First-principles data

Formula  Symmetry  Case  Method  Remark  Result
one Ar atom on free-standing monolayer 1H-WSe2 with two Se vacancies, one in each face and as close as they can be  -  -  RPBE-D3(0) on r2SCAN+rVV10 geometries  r2SCAN+rVV10 missed its lab check on the few such cases measured  adsorption energy (in its physisorption well, negative if bound) -0.165 eV
ZnInGaO₄  #160  gadolinium-for-zinc substitution, ordered host, defect charge +1, defect density 1E20/cm³, carrier scattering of phonons omitted, direction-averaged  r2SCAN + T-matrix and Boltzmann transport  this method missed its lab check on dopants that give free carriers; the real, disordered material conducts heat much less well  lattice thermal conductivity at 300 K (with only the defect's mass change) 19.7 W/(m K)
clean Mo(110) surface  -  C atom (bonded to O and 2 C, and to Mo of the surface; C-O 1.42 Å, C-C 1.47 to 1.51 Å, C-surface Mo 2.36 Å; one of 2 alike) of intact adsorbed Ru(acac)3, coverage 0.65 × 10¹⁴ cm⁻²  PBEsol ΔSCF on r2SCAN+rVV10 geometries  its lab check passed, but had no case like this; partly dissociated, with a bond stretched by over 18%; at best metastable, as a reacted form is lower  core-level C 1s binding energy (from the Fermi level, calibrated to one measured line) 285.62 eV
the reactant complex of the gas-phase abstraction Ta(CH3O)5 + O → Ta(CH3O)4(HCHO) + OH  -  triplet  ωB97X-D3(BJ)  -  net spin population on the first reactant's atoms 0.75
a-In-Ga-O (cation ratio In:Ga = 2:1)  -  O atom (bonded to 1 In and 2 Ga; 2.73 Å from the defect) at an O vacancy holding one H (charge -1; as H on metal; the missing O was bonded to 1 In and 2 Ga; nearest metals In at 1.7 Å, Ga at 1.9 Å, Ga at 2.4 Å, In at 3.2 Å and Ga at 3.4 Å)  r²SCAN  not checked against measurements; a learned potential made the glass; it may ionize in a larger cell; metals trap two of the electrons, and in HSE06 such forms are almost never as stable as charge +1; without the cell's charged background, about 0.2 eV higher per unit of positive charge; with the core hole its sign may differ  initial-state O 1s binding-energy shift (relative to its element's mean in the defect-free film) -0.54 eV; initial-state O 1s binding-energy shift (relative to the same atom without the defect) 0.12 eV
vapor-phase oxidative addition (OA) step Pt(CH₂CHCH₂)₂ + H₂O → PtH(CH₂CHCH₂)₂(OH)  -  -  r2SCAN-D4//ωB97X-D3(BJ)  the same calculation in ωB97M-V missed its lab check on activation energies; part of the path wasn't followed, so the barrier may be higher  activation enthalpy at 298 K (from separated reactants, singlet path) 164.8 kJ/mol
HfZrO4  P21  Zn on Zr's site, an ordered alloy  r2SCAN with HSE06 band edges  the host's gap may be too narrow; the carriers probably lie mostly on the host's atoms  transition level above valence band (0/-2) 1.25 eV; transition level below conduction band (0/-2) 4.45 eV
amorphous HfO2 with 6.7 OH per nm²  -  N atom (bonded to 2 C and Ta; one of 4 alike) of intact adsorbed Ta(NMe2)5, coverage 0.84 per nm²  r2SCAN ΔSCF on r2SCAN+rVV10 geometries  not checked against measurements; one small patch, and a learned potential made the glass; a bond of the surface opens  core-level N 1s binding-energy shift (relative to N bonded to 2 C and Ta in gaseous Ta(NMe2)5, a mean over 5 such atoms) -0.52 eV; initial-state part of the N 1s shift (relative to N bonded to 2 C and Ta in gaseous Ta(NMe2)5, a mean over 5 such atoms) 0.38 eV; final-state (screening) part of the N 1s shift (relative to N bonded to 2 C and Ta in gaseous Ta(NMe2)5, a mean over 5 such atoms) -0.90 eV
a-SiO₂ (normal density, bond-switching model)  -  reaction Si-O + HBr → Si-Br + H-O of one molecule with one Si-O bond, attack at the Si of one SiO4 unit, 1.61 Å bond taken as typical, leaving O shared by 2 Si with a bridging angle of 146°  PBE0-D3(BJ) on r2SCAN+rVV10 geometries  barely checked against measurements; the glass is a bond-switching model; probably about 0.2 eV too low, to judge by coupled cluster on molecules; the attacked bond doesn't fully break  transition-state energy (relative to the free gas and the empty glass) 2.10 eV; activation barrier (from the molecule's lowest state beside the bond) 1.00 eV
elementary step Si₃H₈* → SiH₃SiH₂* + SiH₃* on the Si-terminated C54-TiSi₂(111) slab bearing 10.3 CH₃ species per nm²  -  cell cross-section 1.36 nm^2  RPBE//rev-vdW-DF2  the surface itself rearranges; it may split as it lands; the layer has a lower arrangement that the search missed; may include a further rebuilding of the surface; only an estimate, as no saddle converged; the reactant is unbound in this method, so this means little  activation barrier from the adsorbed reactant 3.35 eV
fluorinated wurtzite ZnO(101̄0) with 11.9 F per nm²  -  surface O atom (bonded to 4 Zn; 1.7 Å below the adsorbate-free surface's top heavy atom) beside reacted B2H6 (rearranged), coverage 0.75 × 10¹⁴ cm⁻²  HSE06 ΔSCF on r2SCAN+rVV10 geometries  its lab check passed, but had no case like this; the surface is metastable, as it has a lower form; other products may be lower  core-level O 1s binding energy (from the vacuum level of the adsorbate-free surface, calibrated to one measured line) 537.13 eV; core-level O 1s binding-energy shift (relative to the substrate's own line) -0.12 eV
w-AlN  -  sodium-for-aluminum substitution, charge +2, spin 1, about C3v symmetry, nucleus: N with 3 Al at 1.89 to 1.92 Å and 1 Na at 2.21 Å, with the most spin, mean of 3 alike  HSE06  the ground state is unsure; may be spin-contaminated  isotropic ¹⁴N hyperfine coupling a 9.78 MHz; axial ¹⁴N hyperfine coupling b (A∥ = a + 2b) 18.1 MHz; quadrupole coupling eQVzz/h of ¹⁴N 5.68 MHz; field-gradient asymmetry η 0.01; net spin on the atom (in its Voronoi cell) 0.774 electrons; net s spin on the atom (in its PAW sphere) 0.017 electrons
Ir(111) with a quarter monolayer of O adsorbed at fcc hollows in a (2×2) pattern  -  N atom (in C4H11NSi; bonded to 2 C and Si, and to Ir of the surface) of reacted SiH3(NEt2) (split into C4H11NSi (on Ir and O), OH (with O from the slab, with no bond to the surface) and H (on Ir)), coverage 0.98 × 10¹⁴ cm⁻²  PBEsol ΔSCF on r2SCAN+rVV10 geometries  not checked against measurements; other products may be lower  core-level N 1s binding-energy shift (relative to N bonded to 2 C and Si in gaseous SiH3(NEt2), after adding the adsorbate-free surface's work function) 0.21 eV
zinc-blende InP  #216  magnesium–phosphorus defect pair (Mg_In–P_In), ground-state configuration in each charge state  HSE06  -  transition level above valence band (0/-1) 1.29 eV; pressure coefficient of the transition level's height above the valence band (0/-1) -5 meV/GPa; pressure coefficient of the transition level's depth below the conduction band (0/-1) 93 meV/GPa
elementary step NiCl₂(ads) + H(ads) → NiCl(ads) + HCl(ads) on the Al-terminated (100) surface of NiAl  -  -  harmonic transition-state theory on rev-vdW-DF2  this method missed its lab check on barriers; freeing the products takes more than this barrier; only an estimate, as no saddle converged; a reactant or product has no intact minimum  log10 of the forward rate constant in s⁻¹ (200 °C, per site at unit coverages) -8.7; log10 of the forward rate constant in s⁻¹ (300 °C, per site at unit coverages) -4.8; log10 of the forward rate constant in s⁻¹ (400 °C, per site at unit coverages) -2.0
rhombohedral BaTiO₃  #160  lithium at an interstitial site  DD-RSH-CAM  a lower state may be missing; not converged with the cell's size; this method missed its lab check  transition level above valence band (+1/0) 4.01 eV; transition level below conduction band (+1/0) 1.18 eV